Crystal, Symmetry, Method, Result
magnesium nitride Mg5N3, "Cmcm, No. 63", HSE06 hybrid DFT, theoretical band gap 0.00 eV
HfAlKSiN4, "P2_1/m, No. 11", r²SCAN+rVV10, density 5.62 g/cm³; energy above competing phases 123 meV/atom; cohesive energy 5.79 eV/atom